amorphous InGaZnO4 (cooled at 270 K/ps), O atom (bonded to 1 In, 1 Ga and 1 Zn; to 1 In, 2 Ga and 1 Zn without the defect; 3.89 Å from the defect) at interstitial H (charge -1; as a hydroxyl; nearest metals Zn at 2.6 Å, In at 2.6 Å, In at 2.7 Å, Ga at 3.0 Å and In at 3.4 Å) by LAK on r2SCAN geometries (remark: such values missed their lab check; a learned potential made the glass; metals trap two of the electrons, and in HSE06 such forms are almost never as stable as charge +1; the sign means little, as η is near 1) => C_Q(¹⁷O) -3.82 MHz
a-In–Ga–Zn–O with cation ratio In:Ga:Zn = 4:2:3, O atom (bonded to 2 In and 2 Zn at 2.02 to 2.24 Å), pristine, quenched model 4 by HSE06 on r2SCAN geometries (remark: such values missed their lab check; a learned potential made the glass; the sign means little, as η is near 1) => C_Q(¹⁷O) -2.81 MHz
amorphous In-Ga-Zn oxide (In:Ga:Zn = 2:3:1), O atom (bonded to 3 Ga at 1.89 to 1.95 Å), defect-free, quenched sample 2 by LAK on r2SCAN geometries (remark: such values missed their lab check; a learned potential made the glass) => C_Q(¹⁷O) 4.45 MHz
amorphous In-Ga-Zn oxide (In:Ga:Zn = 1:1:2), O atom (bonded to 2 In and 2 Zn at 1.92 to 2.30 Å), defect-free, quenched sample 6 by HSE06 on r2SCAN geometries (remark: such values missed their lab check; a learned potential made the glass) => C_Q(¹⁷O) -2.45 MHz
a-In–Ga–Zn–O with cation ratio In:Ga:Zn = 10:1:1, O atom (bonded to 3 In; 1.68 Å from the defect) at an O vacancy holding two H (charge +2; as one H on metal and a hydroxyl; the missing O was bonded to 2 In, 1 Ga and 1 Zn; nearest metals In at 2.1 Å, Zn at 2.2 Å, In at 2.2 Å, Ga at 2.4 Å and Ga at 3.7 Å) by LAK on r2SCAN geometries (remark: such values missed their lab check; a learned potential made the glass) => C_Q(¹⁷O) 4.75 MHz
a-In–Ga–Zn–O with cation ratio In:Ga:Zn = 2:1:1, O atom (bonded to 1 In, 1 Ga and 1 Zn at 1.79 to 2.08 Å), pristine, quenched model 5 by LAK on r2SCAN geometries (remark: such values missed their lab check; a learned potential made the glass) => C_Q(¹⁷O) 4.07 MHz
amorphous gallium-zinc oxide (1:5 Ga:Zn), O atom (bonded to 3 Zn; 3.13 Å from the defect) at interstitial H (charge -1; as H on metal; nearest metals Ga at 1.6 Å, Zn at 2.0 Å, Zn at 2.8 Å, Zn at 2.9 Å and Zn at 3.1 Å) by DFT-r2SCAN (remark: such values missed their lab check; a learned potential made the glass; usually not the lowest form at this charge; includes a lasting rearrangement of the glass) => C_Q(¹⁷O) 4.46 MHz, electric field gradient asymmetry parameter 0.47
amorphous In2O3 (a-In2O3), O atom (bonded to 4 In; 3.01 Å from the defect) at interstitial H (charge +1; as a hydroxyl; nearest metals In at 2.6 Å, In at 2.8 Å, In at 2.9 Å, In at 3.2 Å and In at 3.3 Å) by LAK on r2SCAN geometries (remark: such values missed their lab check; a learned potential made the glass) => C_Q(¹⁷O) -2.30 MHz